Calculated properties

Calculations on SnGeSi4 in P3m1 (+1.5% [1-100] uniaxial strain, lateral dimensions fixed) with GFN1-xTB (tight binding) yield an energy difference ΔE with respect to the unstrained lattice of 1.851 meV/atom and a uniaxial stress σ (positive in tension) of 1.669 GPa.
With SevenNet-0 (machine-learned potential), we obtain for BaSrRu2O6 in Amm2 (applied [001]–[010] shear of +4.5%) an energy difference ΔE with respect to the unstrained lattice of 4.050 meV/atom and a τ of 2.188 GPa.
Calculations on Sc4AlN5 in R-3m (-1.2% biaxial strain parallel to (0001)) with GGA-PBE yield an energy difference ΔE with respect to the unstrained lattice of 5.046 meV/atom and an average of the two in-plane principal stresses (tension taken as positive) of -6.222 GPa.
Calculations on TiTaWMo in Cmm2 ((010) plane strained biaxially by +1.6%, remaining dimensions unchanged) with PET-OMAD-S (machine-learned potential) yield an energy difference ΔE with respect to the unstrained lattice of 10.65 meV/atom and an average of the two in-plane principal stresses (tension taken as positive) of 6.464 GPa.
Calculations on Na2TaNbO6 in R3 ((0001) plane strained biaxially by +2%, remaining dimensions unchanged) with GGA-PBE yield an energy difference ΔE with respect to the unstrained lattice of 7.418 meV/atom and an average of the two in-plane principal stresses (tension taken as positive) of 4.772 GPa.
With PET-OMAD-S (machine-learned potential), we obtain for a sheet of Ge2SbScSe5 (-1% biaxial strain in its plane) an energy difference ΔE with respect to the unstrained lattice of 1.222 meV/atom and an average in-plane stress (tensile positive) of -1.343 N/m.
Calculations on LiBeP in P4/nmm (+0.5% biaxial strain parallel to (001)) with GGA-PBEsol yield an energy difference ΔE with respect to the unstrained lattice of 0.322 meV/atom and an average of the two in-plane principal stresses (tension taken as positive) of 0.859 GPa.
Calculations on Ga3NO3 in P63/m (+1.2% biaxial strain in the (10-10) plane) with GFN1-xTB (tight binding) yield an energy difference ΔE with respect to the unstrained lattice of 1.852 meV/atom and an average of the two in-plane principal stresses (tension taken as positive) of 1.746 GPa.
With DFT-LDA, we obtain for BaPbZr2O6 in Pmm2 (+3% [001] uniaxial strain) an energy difference ΔE with respect to the unstrained lattice of 5.743 meV/atom.
Calculations on InGaSeTe in Ima2 (+2% biaxial strain in the (001) plane) with GGA-PBEsol yield an energy difference ΔE with respect to the unstrained lattice of 3.989 meV/atom and an average of the two in-plane principal stresses (tension taken as positive) of 1.214 GPa.
Calculations on FeSi-type RuSi (+1% biaxial strain parallel to (001)) with PET-MAD-S 1.6 (machine-learned potential) yield an energy difference ΔE with respect to the unstrained lattice of 1.704 meV/atom and an average of the two in-plane principal stresses (tension taken as positive) of 2.039 GPa.
Calculations on BiRu2AsO6 in R3 (+0.5% biaxial strain parallel to (0001)) with MACE-MPA-0 (machine-learned potential) (remark: doubtful: it relaxed to a cell whose proportions differ from the given one's by over 8%) yield an energy difference ΔE with respect to the unstrained lattice of 0.316 meV/atom and an average of the two in-plane principal stresses (tension taken as positive) of 0.806 GPa.
Calculations on ZrSiO4 in F-43m (-1% biaxial strain parallel to (110)) with SevenNet-0 (machine-learned potential) yield an energy difference ΔE with respect to the unstrained lattice of 1.506 meV/atom and an average of the two in-plane principal stresses (tension taken as positive) of -0.989 GPa.
With GGA-PBEsol, we obtain for SnGe in R-3m ((0001) plane strained biaxially by +3%, remaining dimensions unchanged) an energy difference ΔE with respect to the unstrained lattice of 18.39 meV/atom and an average of the two in-plane principal stresses (tension taken as positive) of 3.376 GPa.
With PET-OMat-S (machine-learned potential), we obtain for Ti2SiGe in Pmmm (-0.5% biaxial strain parallel to (001)) an energy difference ΔE with respect to the unstrained lattice of 0.638 meV/atom and an average of the two in-plane principal stresses (tension taken as positive) of -1.306 GPa.
Calculations on KH3F4 in R-3c (+4.5% [1-100] uniaxial strain) with PET-MAD-S 1.6 (machine-learned potential) (remark: doubtful: it relaxed to a cell whose proportions differ from the given one's by over 8%) yield an energy difference ΔE with respect to the unstrained lattice of 2.757 meV/atom and a uniaxial stress σ (positive in tension) of 1.734 GPa.
Calculations on Zr3Cu4Ge2 in P-62m (+2% [1-100] uniaxial strain) with PET-MAD-S 1.6 (machine-learned potential) yield an energy difference ΔE with respect to the unstrained lattice of 2.650 meV/atom and a uniaxial stress σ (positive in tension) of 2.714 GPa.
Calculations on Sn2Si3Ge5 in I-4m2 ((001) plane strained biaxially by +2.4%, remaining dimensions unchanged) with GGA-PBEsol (remark: doubtful) yield an energy difference ΔE with respect to the unstrained lattice of 12.12 meV/atom.
Calculations on Cu2InGaO4 in P-3m1 (applied [1-100]–[0001] shear of +3.38%) with SevenNet-l3i5 (machine-learned potential) yield an energy difference ΔE with respect to the unstrained lattice of 1.209 meV/atom and a τ of 0.895 GPa.
Calculations on PtPdGeSi in Pmn21 (+2% [001] uniaxial strain, lateral dimensions fixed) with SevenNet-0 (machine-learned potential) yield an energy difference ΔE with respect to the unstrained lattice of 3.476 meV/atom and a uniaxial stress σ (positive in tension) of 3.416 GPa.
Calculations on MgZnO2 in Cm (-2% uniaxial strain along [100]) with GGA-PBE yield an energy difference ΔE with respect to the unstrained lattice of 1.825 meV/atom and a uniaxial stress σ (positive in tension) of -2.299 GPa.
With PET-OMat-S+D3(BJ) (machine-learned potential), we obtain for VAsO5 in Pmn21 (-0.75% biaxial strain parallel to (001)) an energy difference ΔE with respect to the unstrained lattice of 0.348 meV/atom and an average of the two in-plane principal stresses (tension taken as positive) of -0.591 GPa.
Calculations on Pb2ZrTiO6 in Amm2 (+2% [100] uniaxial strain) with SevenNet-l3i5 (machine-learned potential) yield an energy difference ΔE with respect to the unstrained lattice of 1.853 meV/atom and a uniaxial stress σ (positive in tension) of 2.151 GPa.
With SevenNet-0+D3(BJ) (machine-learned potential), we obtain for In3Ga3S2Se4 in Cm (-3% uniaxial strain along [100], other dimensions held) an energy difference ΔE with respect to the unstrained lattice of 3.324 meV/atom and a uniaxial stress σ (positive in tension) of -1.397 GPa.
With Stillinger-Weber (force field), we obtain for Zn2SeTe in P3m1 (-1% biaxial strain parallel to (10-10)) an energy difference ΔE with respect to the unstrained lattice of 2.106 meV/atom and an average of the two in-plane principal stresses (tension taken as positive) of -1.341 GPa.
Calculations on CuNi4FeS8 in F-43m (-1% uniaxial strain along [111]) with PET-OMAD-S (machine-learned potential) yield an energy difference ΔE with respect to the unstrained lattice of 0.499 meV/atom and a uniaxial stress σ (positive in tension) of -1.143 GPa.
With GGA-PBE, we obtain for Co4GeSi3 in R3 (+2% uniaxial strain along [11-20], other dimensions held) an energy difference ΔE with respect to the unstrained lattice of 4.338 meV/atom and a uniaxial stress σ (positive in tension) of 6.316 GPa.
Calculations on NbTi3C4 in Pmmm (+2.4% biaxial strain in the (001) plane, other dimensions held) with GGA-PBEsol yield an energy difference ΔE with respect to the unstrained lattice of 22.48 meV/atom and an average of the two in-plane principal stresses (tension taken as positive) of 15.08 GPa.
Calculations on GeSi3O8 in C2/m (-1% biaxial strain parallel to (100)) with PET-OMAD-S (machine-learned potential) yield an energy difference ΔE with respect to the unstrained lattice of 2.652 meV/atom and an average of the two in-plane principal stresses (tension taken as positive) of -5.232 GPa.
Calculations on an ultrathin sheet of Hf4S3Te3Se2 (strained +1% along both in-plane axes) with PET-MAD-S 1.6 (machine-learned potential) yield an energy difference ΔE with respect to the unstrained lattice of 1.823 meV/atom and an average in-plane stress (tensile positive) of 0.684 N/m.
With PET-OMat-S (machine-learned potential), we obtain for WP2 in C2/m (-0.5% biaxial strain parallel to (001)) an energy difference ΔE with respect to the unstrained lattice of 0.642 meV/atom and an average of the two in-plane principal stresses (tension taken as positive) of -1.405 GPa.
Calculations on 2H-SiC in P63mc (-1% uniaxial strain along [0001]) with Tersoff (force field) yield an energy difference ΔE with respect to the unstrained lattice of 1.778 meV/atom and a uniaxial stress σ (positive in tension) of -5.676 GPa.